Calculations on BBB adsorbed on the Ru(101̄5) surface with rev-vdW-DF2 yield a q_Bader(ads) of -0.50 e, a ΔΦ (after minus before adsorption) at one adsorbate per 1.35 nm² of 0.13 eV and a largest harmonic frequency of the adsorbed species of 857 1/cm. With rev-vdW-DF2, we obtain for CHCCHCH(C)O adsorbed on the Mo(111) surface (remark: some starts fell apart, so it may be short-lived) a q_Bader(ads) of -2.71 e, a ΔΦ (after minus before adsorption) at one adsorbate per 1.2 nm² of -0.06 eV and a largest harmonic frequency of the adsorbed species of 2946 1/cm.